amorphous 1:3:2 indium-gallium-zinc oxide, Ga atom (bonded to 4 O; 3.78 Å from the defect) at interstitial H (charge +1; as a hydroxyl; nearest metals Ga at 2.5 Å, Zn at 2.7 Å, In at 2.8 Å, Ga at 3.4 Å and Ga at 3.4 Å) by HSE06 on r2SCAN geometries (remark: such values missed their lab check; a learned potential made the glass) -> quadrupole coupling C_Q of ⁷¹Ga -12.0 MHz
the reaction SiH4* → SiH3* + H* on Mo(110) precovered with 7.1 F per nm², 1.12 nm² cell by harmonic transition-state theory on rev-vdW-DF2 (remark: this method missed its lab check on clean surfaces' barriers; the layer rearranges into a higher form than its reference, and a lower one may exist; an adsorbed state may be short-lived) -> log10 of the backward rate constant in s⁻¹ (300 °C, per site at unit coverages) 10.8
rock-salt NTi, vacancy-mediated S diffusion on the N sublattice, path: the lowest for long-range travel by DFT (PBEsol) (remark: not checked against measurements) -> migration barrier 3.61 eV
sphalerite-type AlN with Sr and Sn occupying 4.17% and 4.17% of the cation sublattice, respectively, stress-free, one quasi-random Al44Sr2Sn2N48 cell by HSE06 on r2SCAN+rVV10 geometries (remark: not checked against measurements) -> highest filled level relative to the wurtzite phase's (aligned at the anions) 0.67 eV, lowest empty level relative to the wurtzite phase's (aligned at the anions) -0.50 eV
RuSi (Pm3̄m, no. 221), Al dopant on a Ru site by r2SCAN + defect scattering theory (remark: not checked against measurements) -> residual resistivity in the dilute limit 3.59 μΩ cm per at.%
free-standing (110) slab of tetragonal (P42/nmc) HfO₂ with 6 cation layers, indexed on a 3.6 × 3.6 × 5.2 Å cell, with 2 H2O taken up on each face per 26 Å² cell by one-shot HSE06 on r2SCAN+rVV10 orbitals and geometries (remark: not checked against measurements; it may have no barrier to the lower form; sensitive to the arrangement of H; only metastable; the k-mesh can miss a band edge) -> electron affinity (from the bulk band edge, mean of both faces) 0.32 eV
Cl₂Cu₄La₅O₄P₄ (I4/mmm, no. 139), r2SCAN structure by r2SCAN + SOC -> mean Fermi velocity 4.62 ×10⁵ m/s
isolated slab with 4 metal-atom layers built from bulk ferroelectric Pca21 ZrO₂ in the (001) orientation, polar axis c, with 2 H2O taken up on each face and 1 × (H⁺ taken off on the positive face and H⁺ added on the negative face) per 27 Å² cell by HSE06 on r2SCAN+rVV10 geometries (remark: not checked against measurements; rough, as the bare film leaves this phase) -> energy change from the bare film (per cell, taking up H2O, negative if favorable) -4.740 eV
gas-phase reaction TaEtF4 → TaHF4 + C2H4 by PBE0-D3(BJ) (remark: not checked against measurements; the saddle lies below the separated products) -> activation enthalpy at 298 K (one step) 147.0 kJ/mol, activation entropy at 298 K and 1 bar (one step) -17 J/(mol K)
amorphous 4:1:1 indium-gallium-zinc oxide, O vacancy holding one H (charge 0; as H on metal; the missing O was bonded to 1 In and 2 Ga; nearest metals In at 1.9 Å, Zn at 2.0 Å, In at 2.4 Å, In at 2.5 Å and Ga at 3.4 Å) by HSE06 hybrid DFT (remark: not checked against measurements; a learned potential made the glass; the structure isn't a minimum in HSE06) -> energy relative to the mean of the two neighbouring charge states (positive if this form is never stable) 1.63 eV
amorphous In-Zn oxide (In:Zn = 1:2), O atom (bonded to 1 In and 3 Zn; 2.91 Å from the defect) at an O vacancy holding one H (charge +1; as H on metal; the missing O was bonded to 2 In and 2 Zn; nearest metals Zn at 1.9 Å, In at 2.1 Å, In at 2.3 Å, Zn at 2.9 Å and Zn at 3.5 Å) by r2SCAN meta-GGA (remark: such values missed their lab check; a learned potential made the glass) -> quadrupole coupling C_Q of ¹⁷O 2.38 MHz, field-gradient asymmetry η 0.11
a 2-atom Mo cluster on bare β-Mo2N(001) by DFT (PBEsol) (remark: the same calculation in r2SCAN+rVV10 missed its lab check; reactions weren't searched for, so a lower one may exist) -> energy of a form that breaks surface bonds, relative to the lowest intact form -0.77 eV
amorphous InGaZnO4 (cooled at 3 K/ps), O atom (bonded to 3 In and 1 Zn; 3.98 Å from the defect) at interstitial H (charge -1; as H on metal; nearest metals In at 1.9 Å, In at 2.0 Å, Ga at 2.7 Å, Ga at 2.8 Å and Zn at 3.0 Å) by LAK on r2SCAN geometries (remark: such values missed their lab check; a learned potential made the glass; usually not the lowest form at this charge) -> quadrupole coupling C_Q of ¹⁷O -2.49 MHz
the reaction Al(CH3CH(CH2)CH3)Cl* → AlCl* + CH3CH(CH2)CH3* on Al-terminated Al3Ta(110) by harmonic transition-state theory on optB88-vdW//rev-vdW-DF2 (remark: the same calculation in rev-vdW-DF2 missed its lab check on barriers; no saddle, and the path may rise further) -> log10 of the forward rate constant in s⁻¹ (200 °C) 5.9, log10 of the forward rate constant in s⁻¹ (300 °C) 7.0, log10 of the forward rate constant in s⁻¹ (400 °C) 7.8, log10 of the backward rate constant in s⁻¹ (300 °C, per site at unit coverages) 12.4
single Nb atom on a freestanding h-BN sheet, one layer thick, with one N atom removed, where it lands from above by r2SCAN+rVV10 -> Bader charge of Nb 0.60 e, Hirshfeld moment of Nb 1.51 μB, net spin moment 2 μB, shortest Nb-B distance 2.19 Å
TMSDMA on the clean W(110) surface, coverage 0.88 per nm², intact by rev-vdW-DF2 -> shortest bond from adsorbate N to surface W 2.44 Å
clean Si(001)-2×1, with one Ge atom just under the site, reaction SiH4(g) → SiH3* + H* (dissociative adsorption) at the two atoms of one dimer (bare Si and bare Si), 2.36 nm² cell by transition-state theory on HSE06-D3(BJ)//r2SCAN+rVV10 (remark: r2SCAN+rVV10 missed its lab check on barriers) -> log10 of the rate of crossing the barrier in s⁻¹ (from the gas at 1 Torr, per free site, 400 °C) 4.2, log10 of the rate of crossing the barrier in s⁻¹ (from the gas at 1 Torr, per free site, 600 °C) 4.0, log10 of the rate of crossing the barrier in s⁻¹ (from the gas at 1 Torr, per free site, 800 °C) 3.9, log10 of the rate of crossing the barrier in s⁻¹ (from the gas at 1 Torr, per free site, 1000 °C) 3.8, log10 of the rate constant of crossing the barrier in s⁻¹ (from the adsorbed state, 400 °C) 10.1, log10 of the rate constant of crossing the barrier in s⁻¹ (from the adsorbed state, 600 °C) 10.6
amorphous phosphosilicate with a 1:8 phosphorus-to-silicon atom ratio (represented by Si₃₂P₄O₇₄), reaction P-O + HF → P-F + H-O of one molecule with one P-O bond, at one 1.57 Å bond picked as typical, with the attacked P bonded to 4 O, and the leaving O to 1 P and 1 Si at an angle of 132° to the bond by transition-state theory on r2SCAN+rVV10 (remark: not checked against measurements; the glass is a bond-switching model; other bonds change too; the highest of 2 saddles; the H passes by way of another atom; a higher saddle may lie on the way; no tunnelling or back reaction) -> log10 of the prefactor in s⁻¹ (including the zero-point term, 25 °C) 13.5, log10 of the rate constant in s⁻¹ (once the molecule is beside the bond, 400 °C) 3.5, log10 of the rate per bond in s⁻¹ (in equilibrium with the gas at 1 bar, 400 °C) -1.6, log10 of the prefactor in s⁻¹ (including the zero-point term, 400 °C) 13.0, log10 of the rate constant in s⁻¹ (once the molecule is beside the bond, 900 °C) 7.4, log10 of the rate per bond in s⁻¹ (in equilibrium with the gas at 1 bar, 900 °C) 1.3
CH3NHC adsorbed on Al/Co-terminated CoAl(110) by rev-vdW-DF2 (remark: this method missed its lab check) -> formation energy (against CH4(g), NH3(g) and H2(g)) 1.31 eV
B-O₅Ta₂, vanadium dopant on a Ta site by DD-RSH-CAM (remark: this method missed its lab check on levels) -> emission width at 300 K (hole capture at charge -2) 0.84 eV
4H-CSi (P6₃mc, no. 186), Li dopant on a C site, 4H polytype, quasi-cubic (k) C site, charge +3, Li relaxed off the site, like an interstitial beside a vacancy, no free-carrier scattering, 1e20 defects/cm³ by HSE06 (partly with r2SCAN force constants) + T-matrix and Boltzmann transport (remark: the same calculation in r2SCAN missed its lab check on dopants that give free carriers; the defect's scattering is probably a little low; from a small supercell, whose images affect the defect strongly) -> mean phonon-defect scattering rate from the force-constant change alone (2 THz) 0.64 ns⁻¹, mean phonon-defect scattering rate from the force-constant change alone (3 THz) 84 ns⁻¹, mean phonon-defect scattering rate from the force-constant change alone (4 THz) 29 ns⁻¹, mean phonon-defect scattering rate from the force-constant change alone (6 THz) 180 ns⁻¹, mean phonon-defect scattering rate from the force-constant change alone (8 THz) 120 ns⁻¹, mean phonon-defect scattering rate from the force-constant change alone (12 THz) 150 ns⁻¹
wurtzite-structure AlN containing 4.17 at.% boron and 4.17 at.% lutetium relative to total cations, stress-free, one quasi-random Al44B2Lu2N48 cell by r2SCAN+rVV10 -> volume per cation site 20.76 Å³, c/a ratio 1.599, mean internal parameter u 0.3817
amorphous In-Zn-O with In:Zn = 5:1, O atom (bonded to 3 In; 3.11 Å from the defect) at an O vacancy holding two H (charge 0; as two H on metals; the missing O was bonded to 4 In and 1 Zn; nearest metals Zn at 1.7 Å, In at 2.4 Å, In at 2.6 Å, In at 2.7 Å and In at 2.7 Å) by HSE06 on r2SCAN geometries (remark: such values missed their lab check; a learned potential made the glass) -> quadrupole coupling C_Q of ¹⁷O 6.14 MHz
Ce-doped polar orthorhombic Hf₀.₅Zr₀.₅O₂ (Pca2₁) with Ce on 3.12% of cation sites, stress-free, one quasi-random Zr16Hf15CeO64 cell by DFT-LDA (remark: not checked against measurements) -> Hill bulk modulus 230 GPa, Hill shear modulus 112 GPa